According to LAK, Ta2V2Si4Sb3P (I4mm) (remark: doubtful: it includes the strain energy of another functional's geometry) has a TaVSi2Sb2–TaVSi2P2 mixing energy (P4mm endmembers as reference) of 76.05 meV atom⁻¹.